Within PBEsol, a Cd substitutional on Pd (next to 3 Ag and 9 Pd) in Pd6Ag2Cu3 (R-3m) (x_Cd = 5.56%) is found to have a density of states within about 0.4 eV of the Fermi energy of 0.626 states/eV per atom.